Simulation summary

## Ge2 Ir1 [No. 58]
HSE06 results
softest optical mode frequency at q = 0 (negative if unstable): 67.25 cm-1

## Cd1 Mg2 Te4 Zn1 [No. 115], +3% biaxial strain in the (110) plane
LDA+U results
remark: without LO-TO splitting
maximum zone-center phonon frequency (no LO-TO splitting): 291 cm-1